First-principles data

With r2SCAN meta-GGA, we obtain for a V_Mg^0 center in CsCl-type MgAg (μ_Mg at the Mg-rich limit) a formation energy E_f of 1.6 eV.
Calculations on a V_Ga^0 center in Sc4Pt3Ga (R-3m) (μ_Ga at the Ga-rich limit) with r2SCAN meta-GGA yield a formation energy E_f of 1.1 eV.
With r2SCAN meta-GGA, we obtain for a V_O^0 center in Zn2FeCr3O8 (R-3m) (μ_O at the O-rich limit) a formation energy E_f of 5.0 eV.
With r²SCAN+rVV10, we obtain for a V_Cd^0 center in ordered Cd0.2Zn0.8Se (I-4m2) (μ_Cd at the Cd-rich limit) a formation energy E_f of 3.3 eV.
Calculations on a V_N^0 center in WC-type MoN (μ_N at the N-rich limit) with r2SCAN meta-GGA yield a formation energy E_f of 0.2 eV.
With r2SCAN meta-GGA, we obtain for a V_Ni^0 center in NiO (Fm-3m) (μ_Ni at the Ni-rich limit) a formation energy E_f of 2.5 eV.
With r2SCAN meta-GGA, we obtain for a V_Bi^0 center in BGO (Bi4Ge3O12) (μ_Bi at the Bi-rich limit) a formation energy E_f of 8.0 eV.
Calculations on a V_O^0 center in double perovskite LiSm2IrO6 (μ_O at the O-rich limit) with r2SCAN meta-GGA yield a formation energy E_f of 3.6 eV.